AlGa3V4 (Pm) / r2SCAN / number of electrons in occupied 3p states per Al atom: 2.3 / aluminum 3p band centre (filled states only, Fermi level at zero): -3.84 eV
AcHgIO6 (P312) / r2SCAN / number of electrons in occupied 5p states per I atom: 1.4 / occupied I 5p band centre relative to the VBM: -6.26 eV / number of electrons in occupied 2p states per O atom: 4.9 / occupied O 2p band centre relative to the VBM: -2.54 eV
LaCe2Cu2Al7 (R-3m) / r2SCAN / number of electrons in occupied 5d states per La atom: 2.3 / lanthanum 5d band centre (filled states only, Fermi level at zero): -2.27 eV / number of electrons in occupied 4f states per La atom: 0.2 / lanthanum 4f band centre (filled states only, Fermi level at zero): -1.77 eV / number of electrons in occupied 5d states per Ce atom: 2.5 / cerium 5d band centre (filled states only, Fermi level at zero): -1.95 eV
GaAg2YS4 (P1) / r2SCAN / number of electrons in occupied 3p states per S atom: 4.8 / occupied S 3p band centre relative to the VBM: -2.92 eV
BiSm2O2 (I4/mmm) / r2SCAN / number of electrons in occupied 5d states per Sm atom: 1.4 / samarium 5d band centre (filled states only, Fermi level at zero): -4.30 eV / number of electrons in occupied 6s states per Bi atom: 1.8 / bismuth 6s band centre (filled states only, Fermi level at zero): -10.51 eV / number of electrons in occupied 6p states per Bi atom: 3.8 / bismuth 6p band centre (filled states only, Fermi level at zero): -1.85 eV
Sn2CdBaF8 (P2/m) / r²SCAN+rVV10 / number of electrons in occupied 5p states per Ba atom: 5.9 / occupied Ba 5p band centre relative to the VBM: -11.20 eV / number of electrons in occupied 4d states per Cd atom: 9.9 / occupied Cd 4d band centre relative to the VBM: -7.21 eV / number of electrons in occupied 5s states per Sn atom: 1.7 / occupied Sn 5s band centre relative to the VBM: -3.57 eV
La4SbAsS2 (P2/m) / r²SCAN+rVV10 / number of electrons in occupied 5d states per La atom: 2.0 / number of electrons in occupied 4f states per La atom: 0.2 / lanthanum 4f band centre (filled states only, Fermi level at zero): -2.20 eV / number of electrons in occupied 5s states per Sb atom: 1.4 / antimony 5s band centre (filled states only, Fermi level at zero): -9.16 eV / number of electrons in occupied 5p states per Sb atom: 3.6
BaY2S4 (Cmcm) / r²SCAN+rVV10 / number of electrons in occupied 5p states per Ba atom: 6.0 / occupied Ba 5p band centre relative to the VBM: -11.73 eV / number of electrons in occupied 4d states per Y atom: 1.8 / number of electrons in occupied 3p states per S atom: 4.9 / occupied S 3p band centre relative to the VBM: -1.71 eV
Y4W2Si3C3 (C2/c) / r2SCAN / number of electrons in occupied 4d states per Y atom: 2.1 / number of electrons in occupied 5d states per W atom: 4.8 / tungsten 5d band centre (filled states only, Fermi level at zero): -3.36 eV / number of electrons in occupied 3p states per Si atom: 2.9 / silicon 3p band centre (filled states only, Fermi level at zero): -3.54 eV / number of electrons in occupied 2p states per C atom: 3.2
Nd3N2SeBr (Pnma) / r²SCAN+rVV10 / number of electrons in occupied 5d states per Nd atom: 1.7 / occupied Nd 5d band centre relative to the VBM: -2.23 eV / number of electrons in occupied 2p states per N atom: 4.0 / occupied N 2p band centre relative to the VBM: -1.28 eV / number of electrons in occupied 4p states per Se atom: 4.8 / occupied Se 4p band centre relative to the VBM: -2.39 eV
Ba6As3O (Cmc2_1) / r²SCAN+rVV10 / number of electrons in occupied 5p states per Ba atom: 5.9 / barium 5p band centre (filled states only, Fermi level at zero): -14.27 eV / number of electrons in occupied 4s states per As atom: 1.8 / arsenic 4s band centre (filled states only, Fermi level at zero): -9.96 eV / number of electrons in occupied 4p states per As atom: 4.8 / arsenic 4p band centre (filled states only, Fermi level at zero): -2.01 eV
Ni8ZrYB2 (P6/mmm) / r2SCAN / number of electrons in occupied 4d states per Y atom: 2.3 / yttrium 4d band centre (filled states only, Fermi level at zero): -2.70 eV / number of electrons in occupied 4d states per Zr atom: 3.0 / zirconium 4d band centre (filled states only, Fermi level at zero): -3.20 eV / number of electrons in occupied 3d states per Ni atom: 8.8 / nickel 3d band centre (filled states only, Fermi level at zero): -2.31 eV
Sn2GaMg9 (P4/mmm) / r2SCAN / number of electrons in occupied 5p states per Sn atom: 4.2 / tin 5p band centre (filled states only, Fermi level at zero): -2.73 eV
NH4FePO4·H2O (Pc) / r²SCAN+U+rVV10 / number of electrons in occupied 3p states per P atom: 1.1 / occupied P 3p band centre relative to the VBM: -6.63 eV / number of electrons in occupied 2p states per O atom: 5.1 / occupied O 2p band centre relative to the VBM: -4.76 eV
SrFeTe2O6 (C2/c) / r²SCAN+U / number of electrons in occupied 3d states per Fe atom: 6.2 / occupied Fe 3d band centre relative to the VBM: -3.33 eV / number of electrons in occupied 5s states per Te atom: 1.3 / occupied Te 5s band centre relative to the VBM: -9.38 eV / number of electrons in occupied 5p states per Te atom: 2.0 / occupied Te 5p band centre relative to the VBM: -5.35 eV
MoNbGe (Pnma) / r2SCAN / number of electrons in occupied 4p states per Ge atom: 2.8 / germanium 4p band centre (filled states only, Fermi level at zero): -4.11 eV
Sr3O6As (Cmc2_1) / r2SCAN / number of electrons in occupied 4s states per As atom: 0.5 / occupied As 4s band centre relative to the VBM: -8.43 eV / number of electrons in occupied 4p states per As atom: 1.2 / occupied As 4p band centre relative to the VBM: -4.95 eV / number of electrons in occupied 2p states per O atom: 5.1 / occupied O 2p band centre relative to the VBM: -2.01 eV
Sr2Ag3In4Ge (P-4m2) / r2SCAN / number of electrons in occupied 4d states per Ag atom: 9.8 / silver 4d band centre (filled states only, Fermi level at zero): -5.13 eV / number of electrons in occupied 5s states per In atom: 1.4 / indium 5s band centre (filled states only, Fermi level at zero): -5.49 eV / number of electrons in occupied 5p states per In atom: 2.5 / indium 5p band centre (filled states only, Fermi level at zero): -2.48 eV
OsYCa2O6 (P2_1/c) / r2SCAN / number of electrons in occupied 4d states per Y atom: 1.3 / occupied Y 4d band centre relative to the VBM: -3.97 eV / number of electrons in occupied 5d states per Os atom: 5.2 / occupied Os 5d band centre relative to the VBM: -4.42 eV / number of electrons in occupied 2p states per O atom: 5.1 / occupied O 2p band centre relative to the VBM: -3.46 eV
Cu3Rh2Y (P6/mmm) / r2SCAN / number of electrons in occupied 4d states per Y atom: 1.9 / yttrium 4d band centre (filled states only, Fermi level at zero): -2.90 eV / number of electrons in occupied 4d states per Rh atom: 8.5 / rhodium 4d band centre (filled states only, Fermi level at zero): -2.30 eV / number of electrons in occupied 3d states per Cu atom: 9.7 / copper 3d band centre (filled states only, Fermi level at zero): -2.87 eV
α-GaAgO2 (R-3m) / r2SCAN / number of electrons in occupied 4d states per Ag atom: 9.7 / occupied Ag 4d band centre relative to the VBM: -3.28 eV / number of electrons in occupied 4s states per Ga atom: 0.5 / occupied Ga 4s band centre relative to the VBM: -6.53 eV / number of electrons in occupied 4p states per Ga atom: 0.7 / occupied Ga 4p band centre relative to the VBM: -4.52 eV
Ni14MnSb (P4/mmm) / r2SCAN / number of electrons in occupied 3d states per Mn atom: 5.6 / manganese 3d band centre (filled states only, Fermi level at zero): -2.81 eV / number of electrons in occupied 3d states per Ni atom: 8.8 / nickel 3d band centre (filled states only, Fermi level at zero): -2.26 eV / number of electrons in occupied 5s states per Sb atom: 1.6 / antimony 5s band centre (filled states only, Fermi level at zero): -11.33 eV
DyK3Si2O7 (P6_3/mcm) / r2SCAN / number of electrons in occupied 2p states per O atom: 5.2 / occupied O 2p band centre relative to the VBM: -2.12 eV
Th2LiRb3Te6 (C2/m) / r²SCAN+rVV10 / number of electrons in occupied 4p states per Rb atom: 6.0 / occupied Rb 4p band centre relative to the VBM: -10.69 eV / number of electrons in occupied 6d states per Th atom: 2.4 / number of electrons in occupied 5f states per Th atom: 0.6 / occupied Th 5f band centre relative to the VBM: -0.58 eV / number of electrons in occupied 5s states per Te atom: 1.7
Ag2La5Sb (I4/mcm) / r2SCAN / number of electrons in occupied 5s states per Sb atom: 1.5 / antimony 5s band centre (filled states only, Fermi level at zero): -9.42 eV / number of electrons in occupied 5p states per Sb atom: 3.7 / antimony 5p band centre (filled states only, Fermi level at zero): -2.73 eV
NbNaB4 (P6/mmm) / r2SCAN / number of electrons in occupied 4d states per Nb atom: 3.9 / niobium 4d band centre (filled states only, Fermi level at zero): -3.73 eV / number of electrons in occupied 2p states per B atom: 2.5 / boron 2p band centre (filled states only, Fermi level at zero): -3.84 eV
MgSr8Ba2 (P4/mmm) / r2SCAN / number of electrons in occupied 5p states per Ba atom: 6.0 / barium 5p band centre (filled states only, Fermi level at zero): -14.65 eV
Cd2KP3O10 (P2_1/m) / r2SCAN / number of electrons in occupied 3p states per K atom: 6.0 / occupied K 3p band centre relative to the VBM: -11.03 eV / number of electrons in occupied 4d states per Cd atom: 10 / occupied Cd 4d band centre relative to the VBM: -5.83 eV / number of electrons in occupied 3p states per P atom: 1.1 / occupied P 3p band centre relative to the VBM: -5.41 eV
Be3Ru2 (P4/mbm) / r2SCAN / number of electrons in occupied 4d states per Ru atom: 7.2 / ruthenium 4d band centre (filled states only, Fermi level at zero): -3.08 eV
InHgNaCl6 (P-31c) / r²SCAN+rVV10 / number of electrons in occupied 5d states per Hg atom: 10 / occupied Hg 5d band centre relative to the VBM: -4.93 eV / number of electrons in occupied 5s states per In atom: 0.8 / occupied In 5s band centre relative to the VBM: -6.25 eV / number of electrons in occupied 5p states per In atom: 1.4 / number of electrons in occupied 3p states per Cl atom: 5.5
Al6Ru5Mn (Immm) / r2SCAN / number of electrons in occupied 3d states per Mn atom: 5.6 / manganese 3d band centre (filled states only, Fermi level at zero): -2.84 eV / number of electrons in occupied 4d states per Ru atom: 7.7 / ruthenium 4d band centre (filled states only, Fermi level at zero): -2.18 eV / number of electrons in occupied 3p states per Al atom: 2.0 / aluminum 3p band centre (filled states only, Fermi level at zero): -3.77 eV
Tl2BiW3O12 (R-3m) / r2SCAN / number of electrons in occupied 6s states per Tl atom: 1.9 / thallium 6s band centre (filled states only, Fermi level at zero): -4.02 eV / number of electrons in occupied 6p states per Tl atom: 0.4 / thallium 6p band centre (filled states only, Fermi level at zero): -3.47 eV / number of electrons in occupied 6s states per Bi atom: 1.5 / bismuth 6s band centre (filled states only, Fermi level at zero): -8.77 eV